Simulation summary

When Cd diffusing interstitially in zirconium carbide (Fm3̄m, #225) is calculated with r2SCAN meta-GGA, the Bader charge of Cd (at the transition state) is 0.28 e, the magnetic moment of Cd (at the transition state) is 0 μB, the relaxation volume (at the transition state) is 27.9 Å³, the shortest Cd-C distance (at the transition state) is 2.01 Å and the shortest Cd-Zr distance (at the transition state) is 2.33 Å.